Relaxed structures from a DFT study of Mn substituting for Co at the coincidence interface of B20 CoSi(001) with O-terminated α-quartz SiO2(0001)

They can include metastable forms and reference structures, such as a clean host or a free molecule. Learned potentials proposed many of the starting structures, and made any amorphous part.

A slab (Co80MnO84Si116, net moment 23.7 μB), relaxed in r2SCAN with the first 53 atoms held:
281
Lattice="8.7644 0 0 -4.3822 17.5288 0 0 0 35.24" pbc="T T F"
Si 1.779 1.91 15.223
Si 1.935 6.838 15.227
Si 5.923 9.866 15.174
Si 1.665 12.05 15.224
Si -2.712 14.77 15.237
Si 5.79 0.029 15.268
Si 5.902 5.007 15.296
O 5.599 11.293 15.894
O 2.257 5.487 15.989
O 2.32 0.68 16.086
O -2.026 13.551 16.119
O 5.605 1.396 16.151
O 0.958 2.953 16.174
O -3.425 15.816 16.23
O 1.158 16.252 16.186
O 5.63 6.295 16.271
O 6.083 8.739 16.335
O 1.351 13.187 16.349
O 1.503 8 16.36
O 1.635 10.843 16.373
O 6.093 3.86 16.478
Si -2.283 12.115 17.011
Si 5.41 2.585 17.376
Si 5.689 7.503 17.513
Co 2.191 9.478 17.699
Si 1.246 11.928 17.727
Si 1.324 3.064 17.773
Si 1.353 16.142 17.834
Si -3.097 16.15 17.826
Co 2.169 0.791 17.932
Co 6.529 5.221 17.875
Co 2.159 5.287 17.875
Si 1.224 7.343 17.906
Co -2.199 9.685 18.043
Co 2.145 14.01 18.05
Co 6.538 0.801 18.093
Co -2.212 14.024 18.121
Si -0.047 0.686 18.599
Si -0.047 5.081 18.567
Si -0.059 9.455 18.641
Si 4.325 13.792 18.649
Co 3.506 2.916 18.703
Si 4.292 5.077 18.677
Si 4.324 9.534 18.676
Co -0.844 11.763 18.687
Si 4.316 0.619 18.761
Co 7.871 2.94 18.836
Co -0.959 7.318 18.767
Co 3.523 7.393 18.766
Si -0.055 13.936 18.759
Co 3.342 11.687 18.855
Co -0.933 16.084 18.909
Co 3.48 16.097 18.883
O 3.844 3.487 6.537
O -0.762 5.769 6.504
O 3.687 8.126 6.61
O -0.451 11.111 6.557
O -0.42 16.074 6.574
O 7.138 1.266 6.731
O 3.517 12.848 6.786
O 6.395 2.263 7.753
O 1.088 4.449 7.75
O 1.148 9.533 7.791
O 1.084 14.441 7.926
O 2.405 15.054 7.934
O 2.388 5.027 8.035
Si -0.183 5.532 7.992
Si 3.531 3.784 8.1
Si 3.53 8.798 8.071
O 2.456 10.097 8.079
Si -0.075 10.658 8.058
Si 3.466 13.757 8.115
Si -0.1 15.623 8.087
Si 7.649 1.363 8.267
O 4.852 14.472 8.535
O 0.299 1.999 8.614
O 4.866 9.467 8.675
O 0.43 6.813 8.755
O -1.314 9.951 8.807
O -1.334 14.917 8.846
O 2.893 2.533 8.914
O 4.759 4.417 8.933
O 7.416 4.907 8.924
O 0.468 11.817 9.04
O 0.449 16.806 9.042
O 3.003 7.641 9.074
O 7.362 0.179 9.312
O 2.984 12.824 9.348
Si 6.142 9.565 9.649
Si -2.714 14.598 9.605
Si 1.508 2.2 9.672
Si 6.116 4.526 9.795
Si 1.614 7.199 9.771
Si 1.657 12.227 10.037
Si 1.663 17.111 10.048
O 6.434 8.153 10.387
O -2.513 13.223 10.434
O 1.641 0.842 10.513
O 6.43 3.107 10.526
O 1.101 8.459 10.646
O 1.17 3.411 10.687
O -3.09 15.756 10.665
O 1.899 5.976 10.786
O 5.81 10.655 10.804
O 2.12 15.773 10.826
O 5.869 5.641 10.948
O 2.116 10.936 10.896
O 5.53 0.69 11.112
O 1.068 13.341 11.063
Si -2.837 12.09 11.519
Si -2.984 17.125 11.494
Si 1.472 4.676 11.626
Si 6.086 7.115 11.561
Si 1.506 9.649 11.633
Si 5.979 2.114 11.723
Si 1.544 14.668 11.845
O 4.733 7.597 12.312
O 4.552 12.431 12.31
O 0.129 10.049 12.373
O 4.408 17.281 12.363
O 4.731 2.749 12.514
O 0.103 4.94 12.451
O -1.694 17.083 12.464
O 2.692 4.416 12.649
O -1.656 12.008 12.642
O 0.272 15.274 12.618
O 7.236 1.895 12.722
O -1.484 7.052 12.668
O 2.62 9.186 12.7
O 2.719 14.29 12.893
Si 8.18 0.796 13.449
Si 3.84 8.402 13.371
Si -0.637 11.011 13.387
Si -0.65 16.327 13.415
Si 3.779 3.596 13.49
Si -0.538 6.009 13.468
Si 3.832 13.283 13.467
O 0.699 1.521 14.086
O 0.284 17.456 14.109
O 0.655 6.791 14.222
O 4.75 9.492 14.162
O 0.442 11.906 14.204
O 4.721 4.651 14.303
O 4.941 14.137 14.267
O -1.427 10.051 14.434
O 3.053 2.633 14.54
O 3.241 7.379 14.456
O 3.068 12.245 14.478
O -1.494 15.452 14.475
O 7.267 0.054 14.585
O 7.304 5.21 14.551
Co 1.252 2.03 20.022
Si 6.476 4.245 20.007
Si 2.144 4.277 20.014
Co 1.258 6.412 20.046
Co 5.622 6.395 20.028
Si 2.135 8.651 20.027
Co 1.222 10.752 19.995
Co 5.623 2.048 20.09
Si 6.483 8.629 20.067
Co 5.625 10.807 20.118
Si -2.285 12.99 20.099
Si 2.109 13.037 20.117
Co -3.166 15.179 20.126
Si -2.279 17.413 20.121
Si 2.129 17.411 20.128
Co 1.239 15.188 20.174
Si 3.475 2.068 20.885
Si 7.875 2.067 20.902
Co 4.372 4.189 20.944
Si -0.889 6.436 20.853
Si 3.49 6.445 20.865
Si -0.912 10.833 20.864
Si 3.487 10.824 20.913
Si 3.49 15.204 20.945
Co 0.023 4.185 20.959
Co 0.005 8.592 20.965
Co 4.385 8.582 20.974
Co 0.011 12.948 21.007
Co 4.361 12.95 21.036
Si -0.913 15.207 20.974
Co 0.01 17.352 21.044
Co 4.374 17.35 21.042
Co 2.185 5.117 22.213
Co 6.562 5.111 22.177
Co -2.208 9.504 22.228
Co 2.178 9.522 22.212
Co 2.163 0.753 22.262
Co 6.573 0.752 22.274
Si 1.306 2.876 22.296
Si 5.667 2.883 22.294
Si 1.308 7.252 22.251
Si 5.697 7.251 22.262
Si 1.283 11.628 22.318
Si 5.703 11.645 22.337
Co -2.218 13.877 22.269
Co 2.199 13.893 22.288
Si -3.084 16.024 22.352
Si 1.289 16.033 22.383
Si -0.076 5.084 23.068
Si 4.312 5.063 23.08
Co -0.94 7.319 23.118
Co 3.445 7.304 23.117
Si -0.09 9.466 23.107
Si 4.323 9.453 23.116
Si -0.083 13.844 23.143
Si -0.07 0.698 23.17
Si 4.269 0.686 23.186
Co 3.438 2.914 23.167
Co 7.796 2.945 23.155
Co -0.938 11.686 23.194
Co 3.418 11.699 23.191
Si 4.331 13.821 23.178
Co -0.96 16.103 23.203
Co 3.413 16.092 23.235
Co 5.599 2.005 24.422
Si 2.118 4.238 24.448
Co 1.242 6.38 24.373
Co 5.627 6.386 24.39
Co 1.28 10.703 24.425
Co 1.23 2.015 24.469
Si 6.507 4.265 24.502
Si 2.144 8.585 24.455
Si 6.531 8.628 24.503
Co 5.625 10.762 24.468
Co 1.285 15.132 24.49
Co -3.166 15.158 24.485
Si 2.127 12.947 24.606
Si -2.251 13.002 24.594
Si -2.291 17.367 24.631
Si 2.096 17.392 24.643
Si -0.954 15.151 25.239
Si 7.866 2.122 25.314
Co 4.377 4.226 25.318
Co -0.011 4.258 25.308
Si -0.867 6.462 25.286
Si 3.515 6.457 25.282
Co 4.393 8.549 25.308
Co 0.017 8.576 25.306
Co -0.044 13.037 25.329
Si 3.476 2.101 25.362
Si 3.492 10.803 25.372
Si -0.788 10.856 25.432
Co 4.398 12.924 25.418
Si 3.518 15.111 25.387
Co 4.32 17.391 25.399
Co -0.044 17.348 25.512
Co 2.154 5.178 26.495
Co 6.55 5.206 26.579
Co 2.22 9.378 26.581
Co -2.184 9.522 26.601
Co 2.121 0.845 26.705
Co 6.479 1.022 26.672
Co 2.178 13.684 26.778
Co -2.231 13.918 26.812
Co 2.249 16.269 26.817
Si 1.231 2.998 26.865
Si 1.258 7.279 26.868
Si 5.654 7.311 26.867
Co 1.126 11.463 26.852
Si 5.708 11.606 26.946
Si 5.619 3.093 26.966
Co 0.258 15.089 27.13
Co 7.832 3.099 27.449
Co -0.922 7.362 27.427
Si -1.521 16.352 27.408
Si -0.135 0.955 27.508
Si 4.35 0.973 27.544
Co 3.397 3.124 27.504
Si 4.396 5.198 27.468
Co 3.44 7.268 27.458
Si 4.367 9.41 27.518
Si -0.059 9.477 27.534
Co 3.459 11.523 27.514
Si -0.046 5.2 27.569
Si -0.32 12.966 27.609
Mn -3.995 16.088 27.579
Si 4.358 13.583 27.725
Si 2.484 15.025 28.649
Si 2.4 5.596 28.773
Si 1.933 10.347 28.754

A slab (Co80MnO84Si116, net moment 16.4 μB), relaxed in r2SCAN with the first 53 atoms held:
281
Lattice="8.7644 0 0 -4.3822 17.5288 0 0 0 35.24" pbc="T T F"
Si 1.779 1.91 15.223
Si 1.935 6.838 15.227
Si 5.923 9.866 15.174
Si 1.665 12.05 15.224
Si -2.712 14.77 15.237
Si 5.79 0.029 15.268
Si 5.902 5.007 15.296
O 5.599 11.293 15.894
O 2.257 5.487 15.989
O 2.32 0.68 16.086
O -2.026 13.551 16.119
O 5.605 1.396 16.151
O 0.958 2.953 16.174
O -3.425 15.816 16.23
O 1.158 16.252 16.186
O 5.63 6.295 16.271
O 6.083 8.739 16.335
O 1.351 13.187 16.349
O 1.503 8 16.36
O 1.635 10.843 16.373
O 6.093 3.86 16.478
Si -2.283 12.115 17.011
Si 5.41 2.585 17.376
Si 5.689 7.503 17.513
Co 2.191 9.478 17.699
Si 1.246 11.928 17.727
Si 1.324 3.064 17.773
Si 1.353 16.142 17.834
Si -3.097 16.15 17.826
Co 2.169 0.791 17.932
Co 6.529 5.221 17.875
Co 2.159 5.287 17.875
Si 1.224 7.343 17.906
Co -2.199 9.685 18.043
Co 2.145 14.01 18.05
Co 6.538 0.801 18.093
Co -2.212 14.024 18.121
Si -0.047 0.686 18.599
Si -0.047 5.081 18.567
Si -0.059 9.455 18.641
Si 4.325 13.792 18.649
Co 3.506 2.916 18.703
Si 4.292 5.077 18.677
Si 4.324 9.534 18.676
Co -0.844 11.763 18.687
Si 4.316 0.619 18.761
Co 7.871 2.94 18.836
Co -0.959 7.318 18.767
Co 3.523 7.393 18.766
Si -0.055 13.936 18.759
Co 3.342 11.687 18.855
Co -0.933 16.084 18.909
Co 3.48 16.097 18.883
O 3.844 3.488 6.538
O -0.762 5.767 6.504
O 3.688 8.127 6.61
O -0.452 11.112 6.557
O -0.421 16.075 6.575
O 7.137 1.269 6.731
O 3.517 12.852 6.783
O 6.395 2.264 7.754
O 1.088 4.449 7.751
O 1.149 9.534 7.788
O 1.084 14.442 7.924
O 2.405 15.056 7.936
O 2.388 5.027 8.037
Si -0.183 5.532 7.992
Si 3.531 3.783 8.101
Si 3.531 8.799 8.071
O 2.456 10.097 8.081
Si -0.074 10.658 8.058
Si 3.466 13.759 8.115
Si -0.101 15.623 8.087
Si 7.649 1.363 8.267
O 4.853 14.472 8.535
O 0.299 2 8.614
O 4.866 9.467 8.675
O 0.43 6.815 8.752
O -1.313 9.95 8.806
O -1.334 14.917 8.846
O 2.893 2.532 8.914
O 4.759 4.416 8.934
O 7.416 4.908 8.925
O 0.468 11.816 9.04
O 0.448 16.807 9.043
O 3.003 7.64 9.073
O 7.362 0.179 9.311
O 2.984 12.824 9.345
Si 6.143 9.565 9.649
Si -2.713 14.599 9.605
Si 1.507 2.2 9.672
Si 6.116 4.526 9.796
Si 1.613 7.201 9.769
Si 1.657 12.228 10.036
Si 1.663 17.112 10.048
O 6.435 8.153 10.387
O -2.512 13.223 10.434
O 1.64 0.842 10.513
O 6.432 3.109 10.527
O 1.101 8.461 10.643
O 1.171 3.411 10.687
O -3.09 15.756 10.666
O 1.896 5.978 10.784
O 5.811 10.656 10.804
O 2.121 15.775 10.826
O 5.868 5.642 10.949
O 2.116 10.938 10.897
O 5.529 0.692 11.111
O 1.068 13.343 11.061
Si -2.837 12.09 11.519
Si -2.985 17.125 11.495
Si 1.472 4.677 11.626
Si 6.086 7.115 11.561
Si 1.506 9.65 11.633
Si 5.979 2.115 11.723
Si 1.544 14.669 11.844
O 4.734 7.598 12.312
O 4.552 12.431 12.309
O 0.129 10.05 12.372
O 4.407 17.281 12.364
O 4.731 2.75 12.513
O 0.103 4.94 12.451
O -1.694 17.084 12.465
O 2.694 4.42 12.646
O -1.657 12.008 12.643
O 0.271 15.274 12.617
O 7.235 1.894 12.723
O -1.484 7.052 12.669
O 2.619 9.186 12.7
O 2.718 14.29 12.894
Si 8.18 0.795 13.45
Si 3.839 8.402 13.371
Si -0.638 11.011 13.387
Si -0.651 16.327 13.415
Si 3.779 3.598 13.489
Si -0.538 6.009 13.468
Si 3.832 13.283 13.467
O 0.698 1.521 14.086
O 0.285 17.456 14.109
O 0.655 6.791 14.223
O 4.75 9.493 14.163
O 0.442 11.906 14.205
O 4.721 4.652 14.302
O 4.941 14.137 14.266
O -1.427 10.051 14.434
O 3.051 2.637 14.538
O 3.241 7.379 14.456
O 3.068 12.245 14.477
O -1.494 15.451 14.474
O 7.267 0.054 14.586
O 7.304 5.21 14.552
Co 1.254 2.035 20.027
Si 6.481 4.247 20.01
Si 2.145 4.277 20.017
Co 1.258 6.41 20.048
Co 5.621 6.395 20.029
Si 2.136 8.65 20.028
Co 1.222 10.752 19.993
Co 5.626 2.046 20.086
Si 6.484 8.63 20.067
Co 5.626 10.807 20.117
Si -2.285 12.992 20.099
Si 2.108 13.036 20.117
Co -3.167 15.182 20.123
Si -2.277 17.419 20.109
Si 2.132 17.41 20.131
Co 1.236 15.189 20.174
Si 3.48 2.069 20.886
Si 7.876 2.067 20.903
Co 4.377 4.191 20.943
Si -0.888 6.44 20.854
Si 3.491 6.446 20.867
Si -0.912 10.833 20.863
Si 3.488 10.826 20.913
Co 0.02 4.186 20.967
Co 0.006 8.593 20.966
Co 4.385 8.584 20.974
Co 0.006 12.947 21.003
Co 4.362 12.952 21.035
Si -0.916 15.209 20.972
Si 3.489 15.207 20.951
Co 0.012 17.351 21.049
Co 4.376 17.356 21.035
Co 2.185 5.117 22.213
Co 6.565 5.116 22.178
Co -2.206 9.505 22.227
Co 2.179 9.522 22.211
Co 2.165 0.755 22.256
Co 6.574 0.758 22.28
Si 1.309 2.877 22.299
Si 5.67 2.886 22.292
Si 1.311 7.253 22.253
Si 5.698 7.255 22.262
Si 1.286 11.632 22.315
Si 5.703 11.647 22.337
Co -2.218 13.883 22.273
Co 2.193 13.882 22.282
Si -3.088 16.027 22.345
Si 1.297 16.031 22.379
Si -0.073 5.087 23.073
Si 4.314 5.065 23.081
Co -0.939 7.323 23.12
Co 3.449 7.307 23.117
Si -0.087 9.469 23.107
Si 4.325 9.457 23.116
Si -0.081 13.845 23.137
Si -0.067 0.69 23.176
Si 4.269 0.689 23.187
Co 3.441 2.917 23.167
Co 7.795 2.947 23.156
Co -0.934 11.684 23.191
Co 3.419 11.699 23.186
Si 4.324 13.827 23.174
Co -0.972 16.11 23.206
Co 3.427 16.091 23.224
Co 5.603 2.006 24.422
Co 1.246 6.383 24.376
Co 5.631 6.388 24.389
Co 1.285 10.708 24.424
Co 1.233 2.011 24.464
Si 2.118 4.237 24.451
Si 6.512 4.269 24.505
Si 2.147 8.587 24.454
Si 6.535 8.632 24.504
Co 5.631 10.765 24.468
Co 1.283 15.135 24.48
Co -3.161 15.155 24.488
Si -2.244 12.999 24.587
Si 2.133 12.954 24.601
Si 2.101 17.393 24.633
Si -2.291 17.376 24.651
Si -0.939 15.155 25.236
Si 7.873 2.128 25.317
Co 4.382 4.228 25.318
Co -0.007 4.262 25.311
Si -0.861 6.468 25.288
Si 3.519 6.46 25.282
Co 0.021 8.582 25.307
Co 4.396 8.553 25.307
Co -0.035 13.037 25.322
Si 3.47 2.106 25.358
Si 3.497 10.807 25.365
Si -0.784 10.859 25.432
Co 4.402 12.935 25.41
Si 3.513 15.115 25.387
Co 4.31 17.387 25.421
Co -0.037 17.355 25.511
Co 2.159 5.182 26.494
Co 6.555 5.212 26.58
Co 2.226 9.385 26.579
Co -2.182 9.526 26.603
Co 2.146 0.847 26.725
Co 6.49 1.022 26.671
Co 2.163 13.685 26.782
Co -2.231 13.929 26.799
Co 2.229 16.28 26.791
Si 1.24 3 26.867
Si 1.263 7.282 26.867
Si 5.659 7.316 26.868
Co 1.121 11.461 26.856
Si 5.719 11.614 26.941
Si 5.63 3.098 26.971
Co 0.26 15.103 27.119
Co 7.84 3.108 27.448
Co -0.916 7.367 27.43
Si -1.525 16.34 27.409
Si -0.119 0.97 27.519
Si 4.366 0.988 27.536
Co 3.405 3.133 27.506
Si 4.405 5.205 27.466
Co 3.445 7.272 27.458
Si 4.37 9.417 27.516
Si -0.056 9.482 27.534
Co 3.465 11.537 27.503
Si -0.039 5.205 27.57
Si -0.31 12.982 27.603
Mn -3.965 16.111 27.63
Si 4.375 13.602 27.681
Si 2.57 15.055 28.627
Si 2.415 5.584 28.773
Si 1.956 10.348 28.752
